Simulation summary

the reaction Hf(NH2)CpCl2* → Hf(NH2)CpCl* + Cl* on Hf/N-terminated HfN(100) was studied in harmonic transition-state theory on RPBE//rev-vdW-DF2 (remark: a lower minimum than the products' lies just after the saddle), where its log₁₀(k_−1/s⁻¹), reverse step, per site with θ = 1 for each reacting adsorbate, T = 300 °C equals 6.9.
Within DFT-PBEsol, the band of the bend of OH bonded to Si (the highest in wavenumber of 3 such; one mode per cell) at the reacting site before the step Sn-O-H* + HfCl4 → Sn-O-HfCl3* + HCl (earlier: SnCl4 binds at O-H and loses Cl as HCl, then H2O replaces the grafted group's Cl with OH, releasing HCl (three times)) on SiO2(101) (α-cristobalite, 4.9 single silanols/nm²) (1.6 nm² cell) (remark: not checked against measurements) is found to have an IIR per cell (E ⊥ surface) of 17 km/mol.
A Zn atom (bonded to 4 O at 1.96 to 2.06 Å) in amorphous In-Zn oxide (In:Zn = 1:5) (defect-free, quenched sample 6) was studied in DFT (r2SCAN) (remark: such values missed their lab check; a learned potential made the glass), where its QCC C_Q for Zn-67 equals 19.9 MHz and its electric field gradient asymmetry parameter equals 0.82.
the reaction Pt(Cp)* + H* → Pt* + CpH* on Pt(111) was studied in RPBE//rev-vdW-DF2 (remark: this method puts whole depositions too far uphill), where its reaction energy for separately adsorbed reactants and products equals 0.81 eV.
Within DFT (r2SCAN), an In atom (bonded to 6 O at 2.11 to 2.24 Å) in a-InGaZnO (In:Ga:Zn = 2:3:1) (defect-free, quenched sample 6) (remark: such values missed their lab check, which had only other elements; a learned potential made the glass) is found to have a ¹¹⁵In NMR quadrupolar coupling parameter C_Q of -114 MHz and an electric field gradient asymmetry parameter of 0.53.
CH3N(C)CH2CH(CH3)O* + O* -> CH3N(C)CH2C(CH3)O* + OH* on Ni (111) was studied in rev-vdW-DF2 (remark: this method missed its lab check), where its E_act vs. separately adsorbed reactants equals 1.63 eV.
An O atom (bonded to 2 Ga; to 3 Ga without the defect; 1.61 Å from the defect) at interstitial H (charge +1; as a hydroxyl; nearest metals Ga at 2.3 Å, Ga at 2.4 Å, Ga at 2.5 Å, Ga at 2.6 Å and Ga at 3.4 Å) in amorphous Ga-Zn oxide (Ga:Zn = 5:1) was studied in HSE06 on r²SCAN geometries (remark: such values missed their lab check; a learned potential made the glass; includes a lasting rearrangement of the glass), where its electric quadrupole coupling constant C_Q of the O-17 nucleus equals -5.13 MHz.
Within HSE06 on r²SCAN geometries, Si-on-P substitution at the Ga-core perfect 60° dislocation of gallium monophosphide (GaP) (space group F-43m) (Burgers vector 1/2⟨110⟩, line along ⟨110⟩, glide plane (111), core structure: glide set, with a 5/7 ring and a single period, one defect per 15.4 Å of line) (remark: the same calculation in r2SCAN missed its lab check in Si; includes the potential of a charged line, which depends on the cell) is found to have a defect–dislocation binding energy for q = -1, positive for attraction of 0.78 eV.
the reaction Al(N(CH3)2)2(acac)* → Al(N(CH3)2)(acac)* + N(CH3)2* on Al/Cu-terminated θ-CuAl2(101) (acac: acetylacetonate) was studied in RPBE//rev-vdW-DF2 (remark: this method puts whole depositions too far uphill), where its reaction energy for separately adsorbed reactants and products equals -0.09 eV.
the aqueous equilibrium [Cr(CH3N5)(OH)(H2O)4]²⁺ ⇌ [Cr(CH3N5)(OH)2(H2O)3]⁺ + H⁺ (ligand, in any protonation state: 5-aminotetrazolate) was studied in ωB97M-V/C-PCM//B3LYP-D4 with no outer waters and a literature proton hydration energy (remark: the same calculation in ωB97M-V/SMD missed its lab check), where its −log₁₀ Ka (T = 25 °C) equals -2.0.
gaseous Si(NMe2)(OMe)3 (name: (dimethylamino)trimethoxysilane) was studied in binary-encounter-Bethe (BEB) theory on G0W0 levels//ωB97X-D3(BJ) (remark: this method missed its lab check), where its total electron-impact ionization cross section at the peak equals 25.5 Å².
Within HSE06 ΔSCF, a Ga atom (bonded to 3 N at 1.85 to 1.99 Å; 1.9 Å from the defect's centre; 1.4 Å into the Al0.25Ga0.75N from the interface at the N face (000-1) of Al0.25Ga0.75N) at an N vacancy (charge +1; 0.8 Å into the Al0.25Ga0.75N from the interface at the N face (000-1) of Al0.25Ga0.75N) in a stack of Si3N4 on the polar faces of Al0.25Ga0.75N (remark: atoms' shifts narrowly missed their lab check; one small model of the interface) is found to have a Ga 2p BE shift (reference: mean line position inside defect-free Al0.25Ga0.75N) of 0.57 eV.
B_N in c-boron nitride (charge 0, spin 1, about Cs symmetry, nucleus: B with 3 N at 1.53 to 1.57 Å and 1 B at 1.66 Å, 1.66 Å from the atom with the most spin) was studied in r²SCAN on HSE06 geometries (remark: the ground state is unsure), where its e²qQ/h for ¹¹B equals -1.06 MHz and its site spin magnetisation (Voronoi-cell integration) equals 0.136 electrons.
N2H4* + I* -> NH2NH* + HI* on Cu (111) was studied in harmonic transition-state theory on r²SCAN+rVV10//rev-vdW-DF2 (remark: the same calculation in rev-vdW-DF2 missed its lab check on barriers; the path's real top is probably higher; a lower minimum lies just before the saddle; only an estimate, as no saddle converged), where its log10 of the forward rate constant in s⁻¹ at 200 °C, per site at unit coverages equals -5.4, its log10 of the forward rate constant in s⁻¹ at 300 °C, per site at unit coverages equals -2.2 and its log10 of the forward rate constant in s⁻¹ at 400 °C, per site at unit coverages equals 0.0.
Within r²SCAN ΔSCF on r²SCAN+rVV10 geometries, a Cl atom (in AlCl2; bonded to Al, and to Ti of the surface; one of 2 alike) of the adsorbed product of the step AlCl3 → AlCl2* + Cl* on clean TiN(100) (coverage 0.86 per nm²) (remark: not checked against measurements; the product may have lower forms) is found to have a Cl 2p3/2 BE shift (after adding the work function of the surface without adsorbates, reference: Cl attached to Al in AlCl3 vapor) of -4.20 eV, a Cl 2p3/2 BE shift, initial-state part (adsorbate-free surface WF added, reference: Cl bonded to Al in gas-phase AlCl3) of -1.60 eV and a Cl 2p3/2 BE shift due to final-state effects, referenced to Cl bound to Al in AlCl3 vapor (WF of the adsorbate-free surface added to the BE) of -2.60 eV.
The band of the Si-O stretch of O bonded to Hf and Si (one mode per cell) at the reacting site after the step O-H* + Si2Cl6 → O-Si(SiCl3)Cl2* + HCl (SiCl3 = trichlorosilyl) on hydroxylated monoclinic HfO2(-111), with 2.3 terminal OH and 2.3 bridging OH per nm² (1.3 nm² cell) was studied in DFT-PBEsol (remark: the product may have lower forms), where its average length of the stretching bonds equals 1.653 Å.
Within DFT (r2SCAN), the B_i-H_i defect pair in elemental ruthenium (Ru) (space group P63/mmc) (96-site supercell, 2.33 Å apart, sharing 3 host neighbours, B beside 6 Ru, H beside 6 Ru) (remark: not checked against measurements) is found to have a binding energy (positive for attraction) of -0.083 eV.
Within LAK with a full core hole on r²SCAN geometries, an O atom (neighbours Zn at 1.95 Å (which has 4 O), In at 2.12 Å (6 O), In at 2.22 Å (6 O), Zn at 2.26 Å (6 O)) in a-InGaZnO (In:Ga:Zn = 2:1:3) (defect-free, quenched sample 3, 1 eV broadening, energy scale calibrated to ZnO's measured peak) (remark: such values missed their lab check; a learned potential made the glass) is found to have an E_onset (O K-edge, σ = 0.25 Mb) of 531.65 eV, a centroid energy of the O K-edge absorption spectrum between 528 and 548 eV of 538.29 eV, a photon energy of the 1st of 3 absorption maxima at the oxygen K edge of 533.3 eV, an O K-edge photoabsorption peak location (no. 2 of 3) of 536.9 eV and a hν at O K-edge XAS peak 3 of 3 of 546.4 eV.
heavily doped InSb (F-43m) with 6.25% substitution of In by Be ([Be] = 9.0×10²⁰ cm⁻³) (periodic array of neutral dopants, at the undoped r2SCAN+rVV10 lattice, no spin-orbit coupling) was studied in LAK on r²SCAN geometries (remark: the same calculation in HSE06 missed its lab check), where its Burstein–Moss shift of the undoped host at the same hole concentration in the rigid-band approximation equals 0.600 eV, its plasma effective mass of holes (undoped host, rigid bands, same carrier density) equals 0.405 m₀ and its unscreened ħω_p (undoped host, rigid bands, same hole concentration) equals 1.75 eV.
hafnium metal (Hf) (space group P63/mmc) (in tension along [10-10], other stresses relaxed) was studied in DFT (r2SCAN), where its Young's modulus E in the linear elastic regime equals 161 GPa.
A nearest-neighbor C_Si–Mg_Si pair in 4H-carborundum (4H polytype, charge -1, spin 1/2, on the quasi-cubic site of Si and the quasi-cubic site of Si, about C1 symmetry, nucleus: C with 1 C at 1.67 Å and 3 Si at 1.92 to 1.94 Å, 2.5 Å from the atom with the most spin) was studied in r²SCAN on HSE06 geometries (remark: in a test radical the isotropic part was over 25% off the all-electron value), where its isotropic ¹³C hyperfine coupling constant equals 43.7 MHz and its anisotropic ¹³C HFC A_aniso (A∥ = A_iso + 2A_aniso) equals 8.08 MHz.
Within HSE06-D3(BJ)//r²SCAN+rVV10, the etch step (*N)2(*NH)SiCl + HF(g) + HF(g) → (*N)2SiClF + *NH2 + HF(g) (HF breaking the Si-N back bond (to *NH), with a second HF as the proton's relay) on Cl/NH-terminated β-Si3N4(0001) (6.0 Cl/nm², 6.0 NH/nm²) (1.50 nm² cell) (remark: r2SCAN+rVV10 missed its lab check on barriers; a higher saddle may lie on the way; the path runs on past a lower adduct) is found to have an Ea (from the adsorbed state) of 1.80 eV, a saddle-point energy relative to the separated-reactant asymptote of 1.31 eV, a ΔE‡_rev (from an intermediate) of 0.95 eV and a largest forward energy span between any two states of the reaction profile, including desorption of 1.92 eV.
An O atom (bonded to 3 In; 3.62 Å from the defect) at interstitial H (charge +1; as a hydroxyl; nearest metals Zn at 2.5 Å, Zn at 2.5 Å, In at 2.7 Å, In at 2.7 Å and In at 2.8 Å) in amorphous indium-zinc oxide (5:1 In:Zn) was studied in HSE06 on r²SCAN geometries (remark: such values missed their lab check; a learned potential made the glass), where its electric quadrupole coupling constant C_Q of the O-17 nucleus equals 4.70 MHz.
Randomly located fluorine interstitial defects (F_i) in zirconium trialuminide (Al3Zr) (space group I4/mmm) (D023 structure, 5.8 per 100 lattice sites) was studied in DFT-PBEsol, where its DOS at EF equals 0.29 states/(eV atom).
Within LAK on r²SCAN geometries, a Ga atom (bonded to 4 O; 3.88 Å from the defect) at an O vacancy holding two H (charge +2; as one H on metal and a hydroxyl; the missing O was bonded to 3 Ga; nearest metals Ga at 1.9 Å, Ga at 1.9 Å, Ga at 3.1 Å, Ga at 3.8 Å and Ga at 3.9 Å) in amorphous indium-gallium oxide (1:5 In:Ga) (remark: such values missed their lab check; a learned potential made the glass) is found to have a ⁷¹Ga QCC (C_Q) of 22.7 MHz.
Within optB88-vdW//rev-vdW-DF2, adsorbed SiHI2 on Si-terminated NbSi2(10-12) carrying 5.2 pre-adsorbed I per nm² (1.53 nm² cell) (remark: the same calculation in rev-vdW-DF2 missed its lab check on clean surfaces; the surface itself rearranges; an adsorbed state may be short-lived) is found to have a weakening of adsorption relative to the clean surface (positive if weaker) of 0.54 eV.
Within r²SCAN molecular dynamics, the Te recoil in diantimony tritelluride (Sb2Te3) (tetradymite structure, bonded to 3 Sb, 140-atom cell at 0 K, at r2SCAN+rVV10's lattice, kicked about 3° off [11-20], 42° from pointing at a bonded neighbour, on a line that passes 0.2 Å from the Te atom 4.3 Å ahead, one trajectory after a recoil of 8.29 eV) is found to have an excess potential energy over the defect-free crystal at t = 8.04 fs of 0.16 eV, an excess potential energy over the defect-free crystal at t = 11.25 fs of 0.31 eV, an excess potential energy over the defect-free crystal at t = 17.78 fs of 0.81 eV, an excess potential energy over the defect-free crystal at t = 24.56 fs of 1.53 eV, an excess potential energy over the defect-free crystal at t = 35.59 fs of 2.61 eV and an excess potential energy over the defect-free crystal at t = 52.42 fs of 2.96 eV.
Fe_Sc in bixbyite scandium sesquioxide (on the 8a site with 6 O neighbours at a mean 2.12 Å, in the growth that favours it most, with chemical potentials relative to the elements of -2.59 eV for Fe and -8.01 eV for Sc) was studied in r²SCAN with HSE06 band edges (remark: the defect may not keep this charge in a larger cell; not checked against measurements), where its formation energy at the VBM for charge state -3 equals 15.47 eV.
aqueous-phase scission of the titanium–oxygen bond in Ti(OH)3-OTi(OH)3 (a molecular model for TiO2) by the HF2⁻ ion (2 further explicit waters, etchant at 1 mol/L, a path on which the metal first binds the new group) was studied in LC-ωPBE-D3(BJ)/SMD//B3LYP-D4 (remark: this method missed its lab check; includes the metal's uptake of water; the metal may hold too few waters; forms with a further bridge, which can be much lower, were left out), where its G_rel of the reactant complex (RC) at 25 °C, with the infinitely separated reactants set to zero equals 6.2 kJ/mol, its free energy of TS1 (Ti–F formation with H transfer) relative to the isolated reactants at 25 °C equals 19.0 kJ/mol, its ΔG of the first intermediate (bond unbroken, new non-aqua ligand on the metal) vs. separated reactants at 25 °C equals -25.0 kJ/mol, its G(TS2) − ΣG(isolated reactants) for the Ti–F bond-forming step at 25 °C equals 0.0 kJ/mol, its G(INT2) − G(separated reactants) at 25 °C (bond intact, new non-aqua ligand on the metal) equals -41.2 kJ/mol and its ΔG‡ for Ti-O bond cleavage via TS3 measured from the separated reactants at 25 °C equals 1.8 kJ/mol.
Within HSE06 on r²SCAN geometries, a Zn atom (bonded to 4 O; 2.42 Å from the defect) at interstitial H (charge +1; as a hydroxyl; nearest metals Zn at 2.4 Å, Zn at 2.4 Å, Zn at 2.6 Å, Ga at 2.7 Å and Zn at 2.7 Å) in amorphous gallium-zinc oxide (1:1 Ga:Zn) (remark: such values missed their lab check; a learned potential made the glass; includes a lasting rearrangement of the glass) is found to have a QCC C_Q for Zn-67 of 15.7 MHz.
Within r²SCAN on r²SCAN+rVV10 geometries, reacted NH3 (turned into NH4 (with H from the slab, with no bond to the surface)) on AlN(0001) with H2O adsorbed on a quarter of the first-layer Al atoms and OH on all the others (coverage 1.00 per nm²) (remark: the slab has an unscreened polarization field; the surface is metastable, as it has a lower form; other products may be lower) is found to have an adsorbate-induced vacuum level shift relative to the adsorbate-free surface of -0.82 eV.
The band of the antisymmetric Si-C stretch of CH3 bonded to Si (mixed with the rock of CH3 bonded to Si; skeletal bend at Si bonded to two C, N and O; one mode per cell) at the reacting site before the step O-H* + O-SiMe2(NMe2)* → (O)2SiMe2* + HNMe2 (earlier: SiMe2(NMe2)2 binds at O-H and loses NMe2 as HNMe2) on amorphous InGaZnO4 surface model (OH coverage = 6.9 nm⁻²) (1.2 nm² cell) was studied in rev-vdW-DF2 (remark: not checked against measurements; one small patch, and a learned potential made the glass), where its IIR per cell (E ⊥ surface) equals 45 km/mol.